{"compound": "Ba2AuO2I", "space_group": "R-3m, No. 166", "system": "(11-20) face, film thickness 10.8 Å", "method": "rev-vdW-DF2", "remark": "doubtful: it includes the strain energy of another functional's geometry", "surface energy per unit area [J/m²]": 0.52}
{"compound": "Ge5C", "space_group": "P-3m1, No. 164", "system": "neutral native Ge interstitial (Ge_i), 36-atom simulation cell, Ge-rich chemical potentials", "method": "SCAN+rVV10", "remark": "doubtful: it includes the strain energy of another functional's geometry", "defect formation energy [eV]": 1.17}
{"compound": "V4CuAgGa2", "space_group": "Pm", "method": "rev-vdW-DF2", "density of states within about 0.4 eV of the Fermi energy [states/eV per atom]": 0.744}
{"compound": "ZrTaTiWC4", "space_group": "Cm, No. 8", "method": "LDA", "density of states within about 0.4 eV of the Fermi energy [states/eV per atom]": 0.354}
{"compound": "Hf3Pd5", "space_group": "P4/mmm, No. 123", "system": "(110) face, film thickness 7.2 Å", "method": "mBEEF", "work function φ [eV]": 4.22}
{"compound": "Zr2PtPdAl2", "space_group": "P-6m2, No. 187", "system": "Pd-site Au (Au_Pd), 1/6 substitution", "method": "LDA", "remark": "doubtful: it includes the strain energy of another functional's geometry", "substitution energy E_sub [eV]": 0.29}
{"compound": "LaPbO2Cl", "space_group": "P2_1/m, No. 11", "system": "(010) face, film thickness 8.2 Å", "method": "HSE12", "calculated direct gap E_g,dir [eV]": 4.386}
{"compound": "La2W3O12", "space_group": "C2/c, No. 15", "system": "W-site Pt (Pt_W) (4-fold site), 1/6 substitution", "method": "HSE06", "a [Å]": 8.085, "cell length b [Å]": 11.69, "unit cell dimension c [Å]": 11.24, "⟨d_NN⟩ (dopant site, 4-fold coordination) [Å]": 1.862, "per-atom volume change ΔV/V_0 [%]": -3.306}
{"compound": "Fe5CoNi4", "system": "(110)-oriented slab, ~8 Å thick ({310} of the parent tetragonal lattice), outermost Fe replaced by Pt", "method": "r2SCAN", "work function φ [eV]": 4.55}
{"compound": "Ti3Ta2Nb2Ru7", "space_group": "Pm, No. 6", "system": "neutral Ti vacancy (V_Ti) (site 3 of 3), 28-atom cell, chemical potentials of the pure elements", "method": "r2SCAN", "defect formation energy [eV]": 3.23}
{"compound": "Sc2Ga2GeO8", "space_group": "C2/m", "system": "neutral Sc interstitial, 26-atom cell", "method": "LDA", "remark": "doubtful: the moment doesn't fit the electron count, so bands are partly filled on this k-mesh", "total magnetic moment per cell [μ_B]": 0.893, "max. atomic spin moment m_s [μ_B]": 0.264}
{"compound": "Cd4Hg2S3Te3", "space_group": "P1, No. 1", "system": "neutral Te antisite on the Cd site (Te_Cd) (site 2 of 4), 24-atom simulation cell", "method": "BLYP", "remark": "doubtful", "total magnetic moment per cell [μ_B]": 0.215, "max. atomic spin moment m_s [μ_B]": 0.086}
{"compound": "FeAsP", "space_group": "P2/m, No. 10", "method": "HSE06", "calculated energy gap [eV]": 1.18}
{"compound": "Pt5TlP", "space_group": "P4/mmm, No. 123", "system": "neutral Tl antisite on the Pt site (Tl_Pt) (11-fold site), 28-atom simulation cell", "method": "PBEsol", "density of states within about 0.4 eV of the Fermi energy [states/eV per atom]": 0.338}
{"compound": "Ba5Ca", "space_group": "P4/mmm", "system": "neutral Ba vacancy (next to 8 Ba), 24-atom cell", "method": "HISS", "density of states within about 0.4 eV of the Fermi energy [states/eV per atom]": 1.299}
{"compound": "Ta2W", "space_group": "Cmcm, No. 63", "system": "(001) face, film thickness 9.2 Å", "method": "PBEsol", "surface energy per unit area [J/m²]": 2.90}
{"compound": "AgCu6", "space_group": "Immm, No. 71", "system": "(110) face, film thickness 10.5 Å", "method": "r²SCAN+SOC", "remark": "doubtful: it includes the strain energy of another functional's geometry", "surface energy per unit area [J/m²]": 1.39}
{"compound": "Ti2Rh6B", "space_group": "Fm-3m", "system": "neutral O interstitial, 36-atom cell", "method": "r2SCAN", "largest displacement magnitude among host-lattice atoms [Å]": 0.174}
{"compound": "Mg14ZnSi", "space_group": "P-6m2", "system": "neutral Mg vacancy (next to 10 Mg, 1 Si and 1 Zn), 32-atom cell, from the pure elements", "method": "PET-OMat-S (machine-learned potential)", "defect formation energy [eV]": 0.68}
{"compound": "ScIn2Al2N5", "space_group": "Cm", "system": "neutral Al vacancy (site 2 of 2), 30-atom cell, from the pure elements", "method": "PBEsol", "remark": "doubtful", "defect formation energy [eV]": 7.05}
{"compound": "PdGeBi", "space_group": "C2/m, No. 12", "system": "(100) face, film thickness 17.5 Å", "method": "MACE-MPA-0 (machine-learned potential)", "surface energy per unit area [J/m²]": 0.44}
{"compound": "CoNiGe4", "space_group": "Fmmm", "system": "Si substituting for Ge, 1 in 16", "method": "optB88-vdW", "density of states within about 0.4 eV of the Fermi energy [states/eV per atom]": 0.389}
{"compound": "Au5Al", "space_group": "P-62m, No. 189", "system": "(10-10) face, film thickness 4.3 Å", "method": "PBEsol", "remark": "doubtful", "density of states within about 0.2 eV of the Fermi energy [states/eV per atom]": 0.315}
{"compound": "Al2BiSbO8", "space_group": "Cmmm", "system": "neutral Al vacancy, 24-atom cell", "method": "PBE0-1/3", "remark": "doubtful: the run may have ended in a false, metastable or unconverged electronic or spin state", "calculated width of the largest electronic gap close to E_F [eV]": 0.713, "calculated ε(lowest unoccupied) − ε(highest occupied) [eV]": 0.000}